DFT results

Task: estimate the DFT-r2SCAN result for monoclinic MoPtCo [P21/m, no. 11] (remark: doubtful: it includes the strain energy of another functional's geometry).
Answer: formation energy from the elements -0.12 eV per atom

Task: estimate the r²SCAN+D3(BJ) result for C18H12N4 [P-1].
Answer: formation energy from the elements 0.06 eV per atom

Q: What does DFT-PBEsol give for trigonal Ge3Si4C5 [P3m1, no. 156]?
A: The formation energy from the elements is 0.59 eV per atom.

Task: estimate the DFT-r2SCAN result for cubic TiTaMo4 [F-43m, no. 216].
Answer: formation energy from the elements 0.00 eV per atom

Task: estimate the RPA@r²SCAN result for hexagonal K2Au [P6/mmm, no. 191].
Answer: formation energy from the elements 0.00 eV per atom

Q: What does mBEEF give for orthorhombic LaAgZn2Si [Imm2, no. 44] (remark: doubtful: it includes the strain energy of another functional's geometry)?
A: The formation energy from the elements is -0.43 eV per atom.

Task: estimate the r²SCAN+SOC result for trigonal Si2Ge3C [P3m1, no. 156].
Answer: formation energy from the elements 0.40 eV per atom

Task: estimate the DFT-PBEsol result for rhombohedral tungsten dinitride [R-3m, no. 166].
Answer: formation energy from the elements 0.18 eV per atom